Formula, Case, Method, Remark, Activation energy [eV]
bare Cu(111), "reaction MoCl3* → MoCl2* + Cl* (further dissociation; following MoCl5 → MoCl4* + Cl* and then MoCl4* → MoCl3* + Cl*; the grafted Mo is bonded to four Cu of the surface), 0.88 nm² cell", r2SCAN+rVV10, not checked against measurements, 0.14